Simulation summary

At the dielectric-dependent r2SCAN hybrid on r2SCAN geometries level, Nb on Si's site at the 90° Shockley partial in silicon (Si) (Fd-3m, #227) (Burgers vector 1/6⟨112⟩, line along ⟨110⟩, glide plane (111), core structure: glide set, with the double-period reconstruction, one defect per 15.4 Å of line) (remark: the same calculation in r2SCAN missed its lab check) shows a segregation energy to the dislocation for charge state 0, sign chosen so that positive means attraction of 1.40 eV.